DFT results

Within HSE06-D3(BJ)//r²SCAN+rVV10 with a CCSD(T) cluster correction, the etch step (*O)3SiCl + HF(g) → (*O)3SiF + HCl(g) (HF replacing Cl) on α-cristobalite SiO2(101) with 4.9 Cl per nm² (1.63 nm² cell) (remark: r2SCAN+rVV10 missed its lab check on barriers) is found to have an activation barrier (from the adsorbed state) of 1.54 eV, a transition-state energy (relative to the separated reactants) of 1.38 eV, a reverse barrier (from the adsorbed products) of 2.11 eV and an overall barrier (largest rise from any state to a later one, desorption included) of 1.54 eV. the aqueous cleavage of the Si-H bond of Si(AsH2)(SiH3)(OH)-H (a cluster model of silicon with arsenic) by water (3 further explicit waters, in pure water, associative path) was studied in ωB97M-V/C-PCM//B3LYP-D4 (remark: this method missed its lab check), where its Gibbs energy barrier at 25 °C (largest rise from the reactants or any minimum reached first) equals 107.4 kJ/mol and its log10 of the Eyring rate per bond in s⁻¹ (25 °C, in pure water) equals -6.0. Within HSE06 (relaxed in HSE06), O-site vacancy in amorphous quaternary In–Ga–Zn–O, In:Ga:Zn = 2:1:3 (E_F = E_CBM, μ = ½E(O2)) (remark: a learned potential made the glass; not checked against measurements) is found to have a standard deviation over sites of the formation energy (charge +2) of 0.65 eV. the dissociative (e,2e) reaction of gas-phase CF3OCHF2 leading to neutral CHF2OCF2 and the F⁺ ion (parent molecule: difluoromethyl trifluoromethyl ether) was studied in PBE0-D3(BJ)//ωB97X-D3(BJ), where its thermochemical threshold energy at 0 K equals 22.70 eV. Within B2GP-PLYP-D3(BJ)//ωB97X-D3(BJ), the reaction NbOBr(g) → NbBr(g) + O(g) (remark: not checked against measurements) is found to have a bond dissociation energy at 0 K of 7.72 eV. Within transition-state theory on r²SCAN+rVV10, the reaction RuCp2 → C10H9Ru* + H* (by C-H scission, on the surface's metal atoms; RuCp2 = bis(cyclopentadienyl)ruthenium) at a full inhibitor layer of butanal (bound by butanal → C4H7O* + ½ H2; 5.6 per nm²) on clean (100)-oriented TiN surface (lateral cell area 1.78 nm², under 10 Pa of gas) (remark: not checked against measurements; from a constrained structure, not a true saddle; with estimated vibrations) is found to have a log10 of the prefactor of the reaction from the adsorbed state in s⁻¹ (250 °C) of 12.8 and a log10 of the rate constant of the reaction from the adsorbed state in s⁻¹ (250 °C) of -40.9. Within optB88-vdW//rev-vdW-DF2, SiH2Cl on the silicon-terminated (021) surface of C49-phase TiSi2 (lattice parameters a < c < b) (remark: the same calculation in rev-vdW-DF2 missed its lab check) is found to have a formation energy (against SiH4(g), HCl(g) and H2(g)) of -1.73 eV. An In atom (bonded to 6 O at 2.10 to 2.36 Å) (the higher in coupling of 2 such) in amorphous InGaO_x (In/Ga = 1/1) (defect-free, melt-quenched sample 3) was studied in DFT-r2SCAN (remark: such values missed their lab check, which had only other elements; a learned potential made the glass), where its quadrupole coupling C_Q of ¹¹⁵In equals 160 MHz and its field-gradient asymmetry η equals 0.46. the Ni vacancy on Ni/Si-terminated δ-Ni2Si(101) (unreconstructed, termination with the lowest surface energy) was studied in PBEsol + transition-state theory with r²SCAN vibrations (remark: the same calculation in r2SCAN missed its lab check on pure metals' adatoms), where its log10 of the defect's own diffusion coefficient in cm²/s at 300 °C (along [010]) equals -7.9, its log10 of the surface mass-transport diffusivity δD in cm³/s at 100 °C (along [010], stoichiometric crystal) equals -24.8, its log10 of the surface mass-transport diffusivity δD in cm³/s at 300 °C (along [010], stoichiometric crystal) equals -19.6 and its log10 of the surface mass-transport diffusivity δD in cm³/s at 400 °C (along [010], stoichiometric crystal) equals -18.2. the gas-phase dissociation FeCpCl → FeCl + Cp was studied in r²SCAN-D4//ωB97X-D3(BJ) (remark: not checked against measurements; a ground state's spin is unsure), where its bond dissociation energy at 0 K equals 3.80 eV. Within B2GP-PLYP-D3(BJ)//ωB97X-D3(BJ), the gas-phase dissociative ionization e⁻ + GeMe2Et → GeMe2⁺ + C2H5 + 2 e⁻ (remark: not checked against measurements) is found to have a thermochemical threshold energy at 0 K of 9.71 eV. Tetrakis(ethylmethylamido)hafnium adsorbed on a full inhibitor layer of butylphosphonic acid (bound by BuPO3H2 + OH* → PC4H10O3* + H2O; 3.3 per nm²) on amorphous HfO2 with 6.7 OH/nm² (cell footprint 1.19 nm²) was studied in transition-state theory on ωB97M-V//r²SCAN+rVV10 (remark: not checked against measurements; one patch of a glass that a learned potential made; with estimated vibrations), where its log10 of the rate constant of molecular desorption in s⁻¹ (150 °C) equals 11.0 and its log10 of the rate constant of molecular desorption in s⁻¹ (250 °C) equals 12.8.